DFT results

Calculations on TaNb3Ir5 (Imm2) with PBEsol yield a volume per atom of 15.6 Å3/atom.
With BLYP, we obtain for BaSrSi (Pnma, #62) a volume per atom of 38.1 Å3/atom.
With PBEsol+D3, we obtain for ordered Cd₀.₅Zn₀.₅O (C2/m, #12) a volume per atom of 11.1 Å3/atom.
Calculations on CsVS₃ (P1̄, #2) with PBEsol yield a volume per atom of 26.9 Å3/atom.
With PBEsol, we obtain for CSnPb2 (Pmn21) a volume per atom of 27.3 Å3/atom.
With r2SCAN, we obtain for Nb₆CN₂ (P3̄1m, #162) a volume per atom of 13.7 Å3/atom.
With r2SCAN, we obtain for Cu₄Al (I4/m, #87) a volume per atom of 11.9 Å3/atom.
Calculations on LuScMn₂Ru₂Si₄ (C222, #21) with PET-OMat-S (machine-learned potential) yield a volume per atom of 15.7 Å3/atom.
With SevenNet-l3i5 (machine-learned potential), we obtain for Ca3LaInSnGe4 (Pm) a volume per atom of 25.1 Å3/atom.
With r2SCAN+D3(BJ)-ATM+SOC, we obtain for NbV₆Mo₂ (C2/m, #12) a volume per atom of 14.2 Å3/atom.
With PET-OMat-S (machine-learned potential), we obtain for SnGe2C2Si7 (Cm) a volume per atom of 17.9 Å3/atom.
With vdW-DF-cx, we obtain for ScCo₂Ga₃ (Cmcm, #63) a volume per atom of 14.5 Å3/atom.
With HSE06, we obtain for B₄PAsSb₂ (R3m, #160) a volume per atom of 15.2 Å3/atom.
Calculations on BeCdSn₂As₄ (I4̄, #82) with PET-OMat-S+D3(BJ) (machine-learned potential) yield a volume per atom of 24.9 Å3/atom.
Calculations on PtTaNbS₄Se₂ (Cm, #8) with r2SCAN+D3(BJ) yield a volume per atom of 20.2 Å3/atom.
Calculations on rock salt magnesium selenide with HSE06 yield a volume per atom of 20.3 Å3/atom.